Calculated properties

When MnRu2In3 in P4/mmm, tetragonal is calculated with LDA, the lowest optical phonon at the zone centre (negative if imaginary) is 88.12 cm⁻¹. We ran r2SCAN on Y2O2Te in I4/mmm, tetragonal (-1% biaxial strain in the (110) plane) and found that its lowest optical phonon at the zone centre (negative if imaginary) is 67.45 cm⁻¹, its mean electronic relative permittivity is 6.321 and its long-wavelength refractive index (mean over directions) is 2.514. We ran PBEsol on L21 MgNi2Sb and found that its lowest optical phonon at the zone centre (negative if imaginary) is 109.0 cm⁻¹. When Cs4Au2PBi in Amm2, orthorhombic is calculated with MACE-MPA-0 (machine-learned potential), the lowest optical phonon at the zone centre (negative if imaginary) is 19.24 cm⁻¹. We ran HSE06 on TiCu4Cd in F-43m, cubic and found that its lowest optical phonon at the zone centre (negative if imaginary) is 90.61 cm⁻¹. We ran PBEsol on Pb2ScTaO6 in P4/mmm, tetragonal and found that its lowest optical phonon at the zone centre (negative if imaginary) is -132.5 cm⁻¹. We ran MACE-MPA-0 (machine-learned potential) on BaVNiP2 in I-4m2, tetragonal and found that its lowest optical phonon at the zone centre (negative if imaginary) is 87.03 cm⁻¹. When NiCo3 in P4/nmm is calculated with PET-OMat-S (machine-learned potential), the lowest optical phonon at the zone centre (negative if imaginary) is 87.31 cm⁻¹. We ran r2SCAN on Cr13CoIr2 in P4/mmm, tetragonal (remark: doubtful) and found that its lowest optical phonon at the zone centre (negative if imaginary) is 107.8 cm⁻¹. When NaLiSn2Cl6 in R3 is calculated with MACE-MPA-0 (machine-learned potential), the lowest optical phonon at the zone centre (negative if imaginary) is 45.77 cm⁻¹. We ran MACE-MPA-0 (machine-learned potential) on UV2 in Fd-3m, cubic (+3% uniaxial strain along [001]) and found that its lowest optical phonon at the zone centre (negative if imaginary) is 29.93 cm⁻¹. When CaScSb2 in I4/mmm, tetragonal is calculated with PBEsol, the lowest optical phonon at the zone centre (negative if imaginary) is -55.25 cm⁻¹. We ran r2SCAN on CsNa2NbSe4 in I-42m and found that its lowest optical phonon at the zone centre (negative if imaginary) is 38.71 cm⁻¹. We ran PET-OMat-S (machine-learned potential) on a 2D sheet of NbS2 (+2% uniaxial strain in its plane, at right angles to a shortest lattice vector, other dimensions held) and found that its lowest optical phonon at the zone centre (negative if imaginary) is 173.3 cm⁻¹. When NbCo2Fe in P4/mmm, tetragonal is calculated with rVV10 (remark: not the ground state), the lowest optical phonon at the zone centre (negative if imaginary) is 154.0 cm⁻¹. When Nb5Mn3 in P4/mmm, tetragonal is calculated with PET-OMat-S (machine-learned potential), the lowest optical phonon at the zone centre (negative if imaginary) is 65.26 cm⁻¹. When BaCd3O4 in Cmmm, orthorhombic is calculated with MACE-MPA-0 (machine-learned potential), the lowest optical phonon at the zone centre (negative if imaginary) is -124.9 cm⁻¹. We ran PBEsol on LiLa2AgO2S2 in P-4m2 and found that its lowest optical phonon at the zone centre (negative if imaginary) is 59.20 cm⁻¹, its mean electronic relative permittivity is 6.319, its long-wavelength refractive index (mean over directions) is 2.514 and its birefringence (extraordinary less ordinary index) is -0.088. We ran SevenNet-0 (machine-learned potential) on In4C3 in R-3m, rhombohedral and found that its lowest optical phonon at the zone centre (negative if imaginary) is 57.45 cm⁻¹. We ran PET-OMat-S (machine-learned potential) on BaHgIn in C2/m and found that its lowest optical phonon at the zone centre (negative if imaginary) is 39.88 cm⁻¹. When WIr8 in I4/mmm is calculated with PET-OMat-S (machine-learned potential), the lowest optical phonon at the zone centre (negative if imaginary) is 100.3 cm⁻¹. When YbH4As2 in I41/amd is calculated with MACE-MPA-0 (machine-learned potential), the lowest optical phonon at the zone centre (negative if imaginary) is -319.8 cm⁻¹. When CsNa2P in Pmmn, orthorhombic is calculated with PBEsol, the lowest optical phonon at the zone centre (negative if imaginary) is 42.62 cm⁻¹. When Ca2BiI in R-3m, rhombohedral is calculated with MACE-MPA-0 (machine-learned potential), the lowest optical phonon at the zone centre (negative if imaginary) is 12.58 cm⁻¹.